crystal	symmetry	system	functional	remark	result	observed
Cs2HgSnS4	C2	-	PET-OMat-S (machine-learned potential)	-	arithmetic mean of the Voigt and Reuss shear moduli 6.36 GPa; E_VRH 17.14 GPa; Poisson's ratio νH in the Hill approximation 0.347; longitudinal sound velocity vl (polycrystalline) 2.505 km s⁻¹; transverse sound velocity vt of the polycrystalline aggregate 1.212 km s⁻¹; ΘD (elastic) 124.9 K	-
Cu2HgPbS4	I-42m	-	PET-OMAD-S (machine-learned potential)	-	arithmetic mean of the Voigt and Reuss shear moduli 19.75 GPa; E_VRH 53.80 GPa; C11 79.79 GPa; C12 56.27 GPa; C13 57.98 GPa; C33 80.05 GPa	-
WMo2S5Te	P3m1	-	rVV10	-	arithmetic mean of the Voigt and Reuss shear moduli 35.29 GPa; E_VRH 87.35 GPa; C11 194.5 GPa; C12 47.59 GPa; C13 17.19 GPa; C33 52.79 GPa	-
TiCuSiP	P4/nmm	-	DFT (PBEsol)	-	arithmetic mean of the Voigt and Reuss shear moduli 95.07 GPa; E_VRH 235.7 GPa; C11 287.5 GPa; C12 114.3 GPa; C13 92.11 GPa; C33 208.2 GPa	-
Sr4HfPbO8	P2/m	-	MACE-MPA-0 (machine-learned potential)	-	arithmetic mean of the Voigt and Reuss shear moduli 49.99 GPa; E_VRH 128.9 GPa; highest zone-center phonon frequency of the computed cell 611.8 cm^-1; energy of mixing ΔE_mix (reference states: Sr2HfO4 and Sr2PbO4, both in space group Pbam) 6.499 meV atom⁻¹; Poisson's ratio νH in the Hill approximation 0.290; longitudinal sound velocity vl (polycrystalline) 5.075 km s⁻¹	-
In4Bi3P	P-43m	-	DFT (r2SCAN)	-	arithmetic mean of the Voigt and Reuss shear moduli 18.33 GPa; E_VRH 47.89 GPa; highest zone-center phonon frequency of the computed cell 261.2 cm^-1; energy of mixing ΔE_mix (reference states: InP and InBi, both in space group F-43m) 55.17 meV atom⁻¹; Poisson's ratio νH in the Hill approximation 0.306; longitudinal sound velocity vl (polycrystalline) 3.145 km s⁻¹	-
K2TlGaSe6	Cm	-	PET-OMAD-S (machine-learned potential)	-	arithmetic mean of the Voigt and Reuss shear moduli 8.98 GPa; E_VRH 23.00 GPa; highest zone-center phonon frequency of the computed cell 199.7 cm^-1; Poisson's ratio νH in the Hill approximation 0.280; longitudinal sound velocity vl (polycrystalline) 2.423 km s⁻¹; transverse sound velocity vt of the polycrystalline aggregate 1.339 km s⁻¹	-
SrNi2Al3	P6/mmm	-	SevenNet-l3i5 (machine-learned potential)	-	arithmetic mean of the Voigt and Reuss shear moduli 33.54 GPa; E_VRH 88.76 GPa; C11 113.3 GPa; C12 51.92 GPa; C13 78.31 GPa; C33 123.2 GPa	-
ordered Ba0.5Sr0.5As	P-6m2	-	DFT (PBEsol)	-	arithmetic mean of the Voigt and Reuss shear moduli 21.76 GPa; E_VRH 55.12 GPa; C11 72.05 GPa; C12 36.31 GPa; C13 20.50 GPa; C33 60.42 GPa	-
MgTaPt2	Pmm2	-	PET-OMAD-S (machine-learned potential)	-	arithmetic mean of the Voigt and Reuss shear moduli 77.76 GPa; E_VRH 205.3 GPa; Poisson's ratio νH in the Hill approximation 0.320; longitudinal sound velocity vl (polycrystalline) 4.340 km s⁻¹; transverse sound velocity vt of the polycrystalline aggregate 2.233 km s⁻¹; ΘD (elastic) 296.4 K	-
SrSn3Se4	Pm-3m	-	PET-OMAD-S (machine-learned potential)	-	arithmetic mean of the Voigt and Reuss shear moduli 22.86 GPa; E_VRH 58.74 GPa; highest zone-center phonon frequency of the computed cell 176.9 cm^-1; energy of mixing ΔE_mix (reference states: SnSe and SrSe, both in space group Fm-3m) 2.794 meV atom⁻¹; Poisson's ratio νH in the Hill approximation 0.285; longitudinal sound velocity vl (polycrystalline) 3.625 km s⁻¹	-
Pb3CdTe4	P4/mmm	-	GFN1-xTB (tight binding)	-	arithmetic mean of the Voigt and Reuss shear moduli 36.66 GPa; E_VRH 95.67 GPa; C11 136.0 GPa; C12 108.8 GPa; C13 10.47 GPa; C33 205.2 GPa	-
rhombohedral BaTiO3	R3m	at p = 15 GPa	DFT (PBEsol)	-	arithmetic mean of the Voigt and Reuss shear moduli 143.0 GPa; E_VRH 359.1 GPa; C11 435.0 GPa; C12 149.0 GPa; C13 149.2 GPa; C33 434.2 GPa	BaTiO3 (P4mm) at ambient pressure: shear modulus = 38 GPa (ceramic, 298 K, about 99% dense, ultrasonic), Young's modulus = 110 GPa (ceramic, poled)
YSc4InN6	Pm	-	PET-MAD-S 1.6 (machine-learned potential)	-	arithmetic mean of the Voigt and Reuss shear moduli 132.4 GPa; E_VRH 318.1 GPa; highest zone-center phonon frequency of the computed cell 646.6 cm^-1; energy of mixing ΔE_mix (reference states: Sc5InN6 and Y5InN6, both in space group P2/m) 28.69 meV atom⁻¹; Poisson's ratio νH in the Hill approximation 0.201; longitudinal sound velocity vl (polycrystalline) 8.136 km s⁻¹	-
Mg2PN3	Cmc21	-	DFT (r2SCAN)	-	arithmetic mean of the Voigt and Reuss shear moduli 96.38 GPa; E_VRH 242.1 GPa; Poisson's ratio νH in the Hill approximation 0.256; longitudinal sound velocity vl (polycrystalline) 9.676 km s⁻¹; transverse sound velocity vt of the polycrystalline aggregate 5.540 km s⁻¹; ΘD (elastic) 831.1 K	-
PtNi2Co3	P4/mmm	-	EAM (force field)	-	arithmetic mean of the Voigt and Reuss shear moduli 63.00 GPa; E_VRH 169.5 GPa; C11 280.6 GPa; C12 110.5 GPa; C13 163.8 GPa; C33 209.9 GPa	-
LiSr2AuO4	P4/mmm	-	DFT (PBEsol)	-	arithmetic mean of the Voigt and Reuss shear moduli 50.78 GPa; E_VRH 129.7 GPa; C11 241.6 GPa; C12 57.43 GPa; C13 33.21 GPa	-
Li2ZnSiSe2S2	C2	-	MACE-MPA-0 (machine-learned potential)	-	arithmetic mean of the Voigt and Reuss shear moduli 18.01 GPa; E_VRH 46.56 GPa; Poisson's ratio νH in the Hill approximation 0.293; longitudinal sound velocity vl (polycrystalline) 4.390 km s⁻¹; transverse sound velocity vt of the polycrystalline aggregate 2.377 km s⁻¹; ΘD (elastic) 284.2 K	-
Pb3Ge5	Amm2	-	PET-OMat-S (machine-learned potential)	doubtful: it relaxed to a cell whose proportions differ from the given one's by over 8%	arithmetic mean of the Voigt and Reuss shear moduli 8.76 GPa; E_VRH 24.46 GPa; Poisson's ratio νH in the Hill approximation 0.396; longitudinal sound velocity vl (polycrystalline) 2.767 km s⁻¹; transverse sound velocity vt of the polycrystalline aggregate 1.150 km s⁻¹; ΘD (elastic) 123.5 K	-
ordered InSe0.25S0.75	Cm	-	rVV10	-	arithmetic mean of the Voigt and Reuss shear moduli 14.20 GPa; E_VRH 36.79 GPa; Poisson's ratio νH in the Hill approximation 0.295	-
Na2PbOTe	P4/mmm	-	SevenNet-0 (machine-learned potential)	-	arithmetic mean of the Voigt and Reuss shear moduli 24.00 GPa; E_VRH 61.62 GPa; C11 72.34 GPa; C12 35.75 GPa; C13 26.95 GPa; C33 106.6 GPa	-
ordered GaSb0.2As0.8	I-4	-	DFT (PBEsol)	-	arithmetic mean of the Voigt and Reuss shear moduli 40.24 GPa; E_VRH 100.1 GPa; C11 110.9 GPa; C12 37.90 GPa; C13 46.31 GPa	-
Rb4H4TeSSe2	Cm	-	PET-OMat-S+D3(BJ) (machine-learned potential)	-	arithmetic mean of the Voigt and Reuss shear moduli 4.36 GPa; E_VRH 11.64 GPa; Poisson's ratio νH in the Hill approximation 0.334; longitudinal sound velocity vl (polycrystalline) 2.342 km s⁻¹; transverse sound velocity vt of the polycrystalline aggregate 1.169 km s⁻¹; ΘD (elastic) 127.4 K	-
In7As2Sb5	R3m	-	DFT (PBEsol)	-	arithmetic mean of the Voigt and Reuss shear moduli 20.81 GPa; E_VRH 54.16 GPa; C11 76.55 GPa; C12 32.59 GPa; C13 26.72 GPa; C33 83.36 GPa	-
Al4PAs2Sb	P-42m	-	PET-OMat-S (machine-learned potential)	-	arithmetic mean of the Voigt and Reuss shear moduli 36.21 GPa; E_VRH 91.40 GPa; C11 96.69 GPa; C12 47.09 GPa; C13 47.82 GPa; C33 97.32 GPa	-
InAl2As2Sb	Cm	-	DFT (PBEsol)	-	arithmetic mean of the Voigt and Reuss shear moduli 30.35 GPa; E_VRH 77.65 GPa; highest zone-center phonon frequency of the computed cell 347.6 cm^-1; Poisson's ratio νH in the Hill approximation 0.279; hardness (Vickers, empirical estimate) 4.583 GPa; longitudinal sound velocity vl (polycrystalline) 4.643 km s⁻¹	-
BaNb2O6	Pbam	-	PET-OMat-S+D3(BJ) (machine-learned potential)	-	arithmetic mean of the Voigt and Reuss shear moduli 56.17 GPa; E_VRH 145.2 GPa; Poisson's ratio νH in the Hill approximation 0.293; longitudinal sound velocity vl (polycrystalline) 5.947 km s⁻¹; transverse sound velocity vt of the polycrystalline aggregate 3.218 km s⁻¹; ΘD (elastic) 440.9 K	-
LuSi2NbO8	I-4	-	PET-OMat-S+D3(BJ) (machine-learned potential)	-	arithmetic mean of the Voigt and Reuss shear moduli 103.5 GPa; E_VRH 269.1 GPa; C11 416.5 GPa; C12 183.7 GPa; C13 139.3 GPa; C33 302.6 GPa	-
La4CoIr3Ge4	I-42m	-	PET-OMat-S (machine-learned potential)	-	arithmetic mean of the Voigt and Reuss shear moduli 35.50 GPa; E_VRH 88.03 GPa; highest zone-center phonon frequency of the computed cell 223.3 cm^-1; energy of mixing ΔE_mix (reference states: LaCoGe and LaIrGe, both in space group P4/nmm) 6.468 meV atom⁻¹; Poisson's ratio νH in the Hill approximation 0.240; longitudinal sound velocity vl (polycrystalline) 3.340 km s⁻¹	-
Tl2HSI	P4mm	-	PET-OMat-S (machine-learned potential)	-	arithmetic mean of the Voigt and Reuss shear moduli 3.84 GPa; E_VRH 10.16 GPa; C11 20.75 GPa; C12 8.99 GPa; C13 5.83 GPa; C33 10.41 GPa	-
InAl2As2Bi	P3m1	-	DFT (PBEsol)	-	arithmetic mean of the Voigt and Reuss shear moduli 26.57 GPa; E_VRH 68.60 GPa; C11 94.54 GPa; C12 38.28 GPa; C13 30.16 GPa; C33 106.0 GPa	-
ordered Sr2.5Ca0.5Ag2In	C2/m	-	PET-OMat-S (machine-learned potential)	-	arithmetic mean of the Voigt and Reuss shear moduli 14.90 GPa; E_VRH 38.21 GPa; Poisson's ratio νH in the Hill approximation 0.282; longitudinal sound velocity vl (polycrystalline) 3.096 km s⁻¹; transverse sound velocity vt of the polycrystalline aggregate 1.706 km s⁻¹; ΘD (elastic) 180.6 K	-